Simulation summary

| Formula | Space group | System | Method | Remark | Result |
|---|---|---|---|---|---|
| monoclinic HfO2 | P21/c | interstitial Ir, net spin 1 μB at charge +4 and 0 μB at charge +3 | HISS | an unsure charge correction; such values missed their lab check | vertical emission energy for radiative electron capture at charge state +4 4.43 eV; vertical photoionization energy for electron emission from charge state +3 6.29 eV |
| Si-I | - | complex formed by a substitutional Sn dopant and a substitutional Pt dopant, spin-polarized, total moment 0 μB at charge state 0 and 1 μB at charge state -1 | DD-r²SCAN | the spin is unsure; such values missed their lab check | vertical emission energy for radiative electron capture at charge state 0 0.09 eV; vertical photoionization energy for electron emission from charge state -1 0.32 eV; Eem for hole capture at q = -1 (vertical, if radiative) 0.83 eV; vertical optical ionization energy, hole to the valence band, initial charge state 0 1.05 eV |